First-principles data

## W3Pt [Pm-3n]
SCAN results
remark: doubtful: it includes the strain energy of another functional's geometry
heat of formation: -0.05 eV/atom

## VPt2S4Te2 [C2/m]
r²SCAN+D3(BJ) results
heat of formation: -0.50 eV/atom

## SrFeHgGa2 [P4/mmm]
GGA-PBEsol results
remark: not the ground state; doubtful
heat of formation: -0.27 eV/atom

## KNa4Cl5 [Immm]
mBEEF results
heat of formation: -2.10 eV/atom